In4AlAs5 (space group I-4)
functional: PBE+SOC
remark: doubtful: it includes the strain energy of another functional's geometry
enthalpy of formation: -0.31 eV/atom

WAs2 (space group C2/m), (100) face, film thickness 12.0 Å
functional: PBEsol
electronic density of states near the Fermi level (within about 0.2 eV): 0.584 states/eV per atom